Calculated properties

OOH adsorbed on Ru(0001) with a precoverage of 5.9 CH3 nm⁻², 1.02 nm² cell by rev-vdW-DF2 (remark: an adsorbed state may be short-lived) => net atoms-in-molecules (AIM) charge of the adsorbate -0.58 e, ΔΦ (after minus before adsorption) 0.09 eV, harmonic ν_max of the adsorbate 3610 cm⁻¹
indium zinc oxide (amorphous, 2 In per 1 Zn), In atom (with a share of the trapped electrons; neighbours O at 2.11, 2.22, 2.35 and 2.47 Å; nearest metal In at 2.85 Å; 1.99 Å from the defect) at an O vacancy holding one H (charge -1; as H on metal; the missing O was bonded to 3 In; nearest metals In at 1.9 Å, In at 2.0 Å, In at 2.7 Å, Zn at 3.0 Å and Zn at 3.1 Å) by r²SCAN (remark: not checked against measurements; a learned potential made the glass; it may ionize in a larger cell; metals trap two of the electrons, and in HSE06 such forms are almost never as stable as charge +1; without the cell's charged background, about 0.2 eV higher per unit of positive charge; with the core hole its sign may differ) => initial-state In 1s core-level binding energy shift relative to the In average in the defect-free film 0.54 eV, defect-induced initial-state shift in the In 1s binding energy of the same atom 0.23 eV
H/Ge(110) surface, H-covered everywhere but the reaction site, reaction I* + H* → HI(g) (recombinative desorption) at two bonded surface atoms (Ge-I and Sn-H), 1.36 nm² cell by transition-state theory on HSE06-D3(BJ)//r²SCAN+rVV10 with a CCSD(T) cluster correction (remark: r2SCAN+rVV10 missed its lab check on barriers; the products lie above the transition state) => log10 k (k in s⁻¹) at 300 °C -2.0, log10 k (k in s⁻¹) at 400 °C 0.3, log10 k (k in s⁻¹) at 500 °C 1.9
α-quartz SiO2(0001) with 9.7 geminal silanols per nm² plus 5.6 HF per nm², one impact of a neutral 50 eV Ar atom, incident along the normal, aimed at a point 0.1 Å from the highest Si atom, on a line that passes 0.63 Å from O 3.1 Å above the top and 0.63 Å from H 2.6 Å above the top, slab at 0 K, depths below the host's highest atom, negative above it by r²SCAN molecular dynamics (remark: one trajectory, not a mean) => nearest-neighbor distance of the projectile at t = 25.7 fs 1.95 Å, nearest-neighbor distance of the projectile at t = 33.1 fs 2.00 Å, nearest-neighbor distance of the projectile at t = 48.7 fs 1.99 Å, nearest-neighbor distance of the projectile at t = 99 fs 2.89 Å, nearest-neighbor distance of the projectile at t = 202.9 fs 2.52 Å, nearest-neighbor distance of the projectile at t = 243.6 fs 3.69 Å
exchange reaction NbI5(g) + SiCl4(g) → NbClI4(g) + SiCl3I(g) by r²SCAN-D4//ωB97X-D3(BJ) (remark: not checked against measurements) => Δ‡H at 298 K (singlet PES, referenced to separated reactants) 103.7 kJ mol⁻¹
gas-phase dissociative electron attachment e⁻ + AlMe2(dmp) → AlMe2⁻ + dmp, dmp: 3-dimethylaminopropyl by CCSD(T)//ωB97X-D3(BJ) (remark: not checked against measurements) => thermodynamic threshold (T = 0 K) 3.48 eV
ferroelectric orthorhombic hafnium oxide, Mg_Hf-Ta_Hf complex, charge -2, spin 1/2, about C1 symmetry, nucleus: Hf with 7 O at 1.98 to 2.27 Å, 3.88 Å from the atom with the most spin by r²SCAN on HSE06 geometries (remark: hardly checked against measurements for such a metal; the electron may be partly the host's own; the isotropic part lacks core polarization) => isotropic hyperfine coupling constant of ¹⁷⁷Hf 5.82 MHz, dipolar ¹⁷⁷Hf hyperfine coupling constant T (A∥ = a_iso + 2T) 0.44 MHz
m-HfO2(010) clad between Pt(111) electrode layers, Hf atom (bonded to 7 O at 2.08 to 2.22 Å; 1.9 Å from the defect's centre; 5.1 Å into the monoclinic HfO2(010) from the electrode's outer plane) at an O vacancy (4.1 Å into the monoclinic HfO2(010) from the electrode's outer plane) in a stack by LAK ΔSCF on r²SCAN geometries (remark: atoms' shifts narrowly missed their lab check; one small model of the interface; atoms move off their sites; the defect has rebonded away from its first site; the shift's zero is unsure by a few tenths of an eV; the frozen core made Hf's shifts 21% too large in test molecules) => BE(Hf 4f) − mean BE(Hf 4f in defect-free monoclinic HfO2(010), 3–5.5 Å from the metal) 0.36 eV
fluorine interstitial close to the amorphous SiO2/amorphous InGaZnO4 interface, 1.7 Å into the amorphous InGaZnO4 from interface 2, bonded to 1 Ga + 1 Zn at charge +1, bonded to 1 In + 1 Zn at charge -1 by HSE06 (remark: one site in one model; the glass itself may hold the carrier; includes a wider rearrangement of the stack; involves a charge at which the stack's own anions bond to each other; the defect moves or rebonds away from this site; its depth differs with its charge; this method missed its lab check; includes rebonding) => ΔQ = (Σ mi ΔR_i²)^½ between charge states +1 and -1 19.5 amu^½ Å
freestanding (101)-oriented tetragonal ZrO2 (P42/nmc) thin film with a thickness of 6 cation layers, indexed on a 3.6 × 3.6 × 5.2 Å cell, bare, doped with 2 Lu for Zr and 1 O vacancy per 45 Å² cell, dopants in the outermost cation layer by r²SCAN+rVV10 (remark: this method missed its lab check; the doped film is only metastable with the dopants in the middle) => ΔE_seg(Lu) relative to the middle of the film, < 0 if favorable -0.400 eV per Lu
reaction Al(CH3)2Cl* → Al(CH3)Cl* + CH3* on Al-terminated RuAl(100) precovered with 1.9 PF3 per nm², 1.07 nm² cell by harmonic transition-state theory on r²SCAN+rVV10//rev-vdW-DF2 (remark: the same calculation in rev-vdW-DF2 missed its lab check on clean surfaces' barriers; the surface itself rearranges; may be too fast, as any rise to the separated fragments isn't counted) => log10 of the reactive uptake coefficient at 300 °C, excluding site blocking by the layer 0.0
germanium, C_Ge-Va_Ge complex, at the measured lattice, charge -2, spin 1, about Cs symmetry, nucleus: C with 3 Ge at 1.99 to 2.00 Å, part of the defect and with the most spin by PBEsol on HSE06 geometries => ¹³C Fermi contact term a 21.7 MHz, ¹³C anisotropic hyperfine parameter b (A∥ = a + 2b) 14.4 MHz, local spin population from Voronoi analysis 0.345 electrons
rutile TiO2 (P42/mnm), Tc on Ti's site, charge 0, spin 3/2, about D2h symmetry, nucleus: Ti with 6 O at 1.93 to 2.00 Å, 3.57 Å from the atom with the most spin, mean of 4 alike by DD-PBE0 on HSE06 geometries (remark: hardly checked against measurements for such a metal) => A_iso(⁴⁷Ti) -0.23 MHz, ⁴⁷Ti anisotropic hyperfine coupling b (A∥ = a + 2b) -0.18 MHz
indium arsenide (F-43m, No. 216), in shear on (111) along [11-2], other stresses relaxed by RPBE (remark: not checked against measurements) => engineering shear strain at peak shear stress 35 %
gallium zinc oxide (amorphous, 1 Ga per 1 Zn), Zn atom (bonded to 4 O; 3.76 Å from the defect) at an O vacancy (charge 0; the missing O was bonded to 1 Ga and 2 Zn; nearest metals Ga at 1.5 Å, Zn at 1.6 Å, Zn at 1.8 Å, Zn at 2.9 Å and Zn at 3.8 Å) by r²SCAN (remark: not checked against measurements; a learned potential made the glass; with the core hole its sign may differ) => initial-state Zn 1s core-level binding energy shift relative to the Zn average in the defect-free film -0.23 eV, defect-induced initial-state shift in the Zn 1s binding energy of the same atom -0.05 eV
indium gallium oxide (amorphous, 2 In per 1 Ga), O atom (bonded to 3 In and 1 Ga; 2.69 Å from the defect) at an O vacancy holding one H (charge -1; as H on metal; the missing O was bonded to 2 In and 2 Ga; nearest metals In at 1.9 Å, Ga at 2.1 Å, In at 2.2 Å, Ga at 2.3 Å and Ga at 3.4 Å) by HSE06 on r²SCAN geometries (remark: such values missed their lab check; a learned potential made the glass; it may ionize in a larger cell; metals trap two of the electrons, and in HSE06 such forms are almost never as stable as charge +1; includes a lasting rearrangement of the glass) => ¹⁷O quadrupole coupling constant (C_Q) 1.60 MHz
second TS of Si-N bond breaking in the Si₃N₄ model cluster Si(NH2)2(OH)-NH2 by OH⁻ together with N(CH3)4⁺ in aqueous solution, 3 further explicit waters, etchant at 1 mol/L, its parts already together, associative path; at this point: H transfer by B3LYP-D4/C-PCM => Si–N_LG distance (LG: leaving group) 1.906 Å, unsigned wavenumber of the imaginary mode 977 cm⁻¹
amorphous 1:4:1 indium-gallium-zinc oxide, O atom (bonded to 1 In and 2 Ga; 3.99 Å from the defect) at an O vacancy holding two H (charge +2; as one H on metal and a hydroxyl; the missing O was bonded to 3 Ga; nearest metals Ga at 1.5 Å, Zn at 2.9 Å, Ga at 3.0 Å, Ga at 3.0 Å and Ga at 3.0 Å) by r²SCAN (remark: not checked against measurements; a learned potential made the glass; includes a lasting rearrangement of the glass; without the cell's charged background, about 0.2 eV higher per unit of positive charge; with the core hole its sign may differ) => initial-state O 1s core-level binding energy shift relative to the O average in the defect-free film -0.05 eV, defect-induced initial-state shift in the O 1s binding energy of the same atom 0.05 eV
amorphous Ga-Zn oxide (Ga:Zn = 2:1), O atom (neighbours Ga at 1.85 Å (which has 4 O), Ga at 1.87 Å (3 O), Zn at 2.17 Å (6 O); 2.92 Å from the defect) at an O vacancy (charge 0; the missing O was bonded to 2 Ga and 1 Zn; nearest metals Ga at 1.5 Å, Ga at 1.7 Å, Zn at 2.2 Å, Ga at 3.2 Å and Ga at 3.3 Å), 1 eV broadening, energy scale calibrated to ZnO's measured peak by LAK with a full core hole on r²SCAN geometries (remark: not checked against measurements; a learned potential made the glass) => O K-edge XAS peak cross-section (1st of 2 peaks) 0.86 Mb, maximum cross-section σ_max of O K-edge absorption peak 2 of 2 0.57 Mb
unsupported (110) slab of rutile GeO2 (space group P42/mnm) containing 4 cation layers, 2×1 cell, with 4 HF taken up on each face per 36 Å² cell by r²SCAN+rVV10 (remark: not checked against measurements) => Δd_1,2/d_bulk (cation layers counted from the surface, average of both surfaces) 0.1 %, Δd_2,3/d_bulk (cation layers counted from the surface, average of both surfaces) 0.0 %
O-doped GaAlAs2 (P-4m2, 3.12% of As sites substituted, 6.8×10²⁰ cm⁻³), ordered alloy, periodic array of neutral dopants, at the undoped r2SCAN lattice, site symmetry m, no spin-orbit coupling by TASK on r²SCAN geometries (remark: not checked against measurements; another form is close in energy, and other methods may prefer it) => EV(doped) − EV(undoped) with the host cores aligned -0.076 eV, remaining spectral weight at the top of the valence band 89 %, O share of the VB edge 0.8 %, difference in valence band edge energy between spin channels (minority minus majority) 0.020 eV, doping-induced conduction band edge shift (aligned at the host cores) -0.008 eV, fraction of spectral weight preserved at the conduction band edge 74 %
the reaction CCHCHCHO* → CHCHCHC* + O* on Pt(111) by rev-vdW-DF2 => dTS(C-O), breaking bond 2.26 Å, TS imaginary mode frequency with a frozen slab (absolute value) 256 cm⁻¹, total net Bader charge of the adsorbed species in the TS geometry -0.70 e, zero-point vibrational energy correction to the forward reaction barrier -0.05 eV
substitutional P at a Si dangling-bond site with two C and one N back bonds near the nitrided SiO2/4H-SiC(11-20) interface, 0.7 Å into the 4H-SiC from interface 2 by HSE06 (remark: one site in one model) => total spin magnetic moment (q = -2) 0.00 Bohr magnetons, distance from the P atom to its nearest bonded neighbor, N, in the -2 charge state 1.791 Å, IAO atomic charge of P for the defect in charge state -2 0.20 e
reaction TiCpCl2* → TiCpCl* + Cl* on Si/Ti-terminated Ti5Si3(0001) by rev-vdW-DF2 (remark: this method puts whole depositions too far uphill; the program warned about an electronic state; an adsorbate's ring lies on the surface, and has nearly left its metal) => reaction energy at infinite separation of the adsorbed species -0.60 eV
gas-phase dissociative ionization e⁻ + ScCl3(PMe3) → ScCl3⁺ + PMe3 + 2 e⁻ by r²SCAN-D4//ωB97X-D3(BJ) (remark: not checked against measurements) => thermodynamic threshold (T = 0 K) 12.25 eV
4H-silicon carbide, Sc_Si center, 4H polytype, charge -1, on the Si site with 4 C at 1.88 to 1.89 Å, atom: C with 3 Si at 1.82 to 1.83 Å and 1 Sc at 2.11 Å, 2.1 Å from the defect by HSE06 ΔSCF on r²SCAN geometries (remark: such values missed their lab check) => carbon 1s core-electron binding energy minus its value at the same site in the defect-free lattice -1.42 eV, C 1s core-level shift with respect to the site-averaged pristine bulk value -1.45 eV
aluminum nitride, Hf_Al-Zn_Al complex, charge -1, spin 1/2, about Cs symmetry, nucleus: Al with 4 N at 1.87 to 1.91 Å, 3.26 Å from the atom with the most spin by DD-PBE0 on HSE06 geometries => e²qQ/h of ²⁷Al 3.45 MHz, local spin population from Voronoi analysis 0.011 electrons
cobalt aluminide (Pm-3m, No. 221), in tension along [110], other stresses relaxed by r²SCAN (remark: run without spin, though a magnetic state lies lower at the highest stress) => ε_trans (⊥ load, ⊥ [001]) at ε_axial = +1% -0.1 %, ε_trans (⊥ load, ⊥ [001]) at ε_axial = +2.5% -0.2 %, ε_trans (⊥ load, ⊥ [001]) at ε_axial = +5% -0.4 %, ε_trans (⊥ load, ⊥ [001]) at ε_axial = +7.5% -0.6 %, ε_trans (⊥ load, ⊥ [001]) at ε_axial = +10% -0.7 %
ferroelectric Pca21-phase Hf0.5Zr0.5O2 with uncompensated V_O (1.56% of O sites), (111) film at -2% biaxial strain, one quasi-random Hf16Zr16O63 cell, uniform polarization reversal with oxygen crossing the cation planes, through Pbcm by r²SCAN+rVV10 (remark: not checked against measurements) => transition-state energy for polarization switching, relative to the initial polar state 123.2 meV per formula unit, energy of the switched state relative to the initial state, with the dopant sites unchanged 2.9 meV per formula unit, c-axis spontaneous polarization, half the polarization change on switching 64.1 μC cm⁻², out-of-plane Ps 38.3 μC cm⁻²
ZnF2(110) with one added ZnF2 unit, ligand transfer F* + TiCl4 → Cl* + TiFCl3, which hands Cl to the added Zn atom (originally bonded to 5 F), 1.65 nm² cell by r²SCAN+rVV10 (remark: the product has a lower form) => Cl-Zn distance of the newly formed bond in the product 2.09 Å
six-coordinated surface site of ScF3(100), reaction Sc* + F* + HBr(g) → ScBr* + HF(g) at a top Sc atom (originally bonded to 6 F), 1.62 nm² cell by RPBE//r²SCAN+rVV10 (remark: not checked against measurements) => reaction energy of the ligand's uptake 0.28 eV
H2 on the Si-terminated (111) surface of NiSi2 precovered with 13.0 Ni/nm², 1.15 nm² cell by r²SCAN+rVV10//rev-vdW-DF2 (remark: the same calculation in rev-vdW-DF2 missed its lab check on clean surfaces; it binds differently on the clean surface) => change in adsorbate binding energy from the clean surface (positive = weakened, negative = strengthened) -0.66 eV